Compound, Symmetry, System, Theory, Mean outward displacement of first-shell atoms from the defect site [angstrom], Largest displacement of a host atom [angstrom]
TlKTeSe4, Cm, "point defect V_K^0, 28-atom cell", DFT-r2SCAN, -0.038, 0.555
AgV2O6, P-1, "neutral vanadium antisite on the Ag site, 36-atom cell", DFT-PBEsol, -0.237, 0.759
HfCu2SSe2, P-1, "point defect V_S^0, 24-atom cell", DFT-r2SCAN, -0.101, 0.361
HgSrO2, R-3m, "point defect Hg_Sr^0, 28-atom cell", DFT-PBEsol, -0.066, 0.071
Pd2Ge, I4/mmm, "neutral Pd vacancy, 24-atom cell", DFT-r2SCAN, -0.024, 0.088
BaSrPt, P3m1, "neutral Ba vacancy, 27-atom cell", DFT-r2SCAN, 0.057, 0.075
Al4Cu3Pt2, P2/m, "point defect V_Pt^0 (site 2 of 2), 36-atom cell", DFT-r2SCAN, -0.079, 0.227
ordered Sc2Cd0.5Zn0.5O4, F-43m, "point defect Zn_Sc^0, 28-atom cell", DFT-r2SCAN, -0.008, 0.068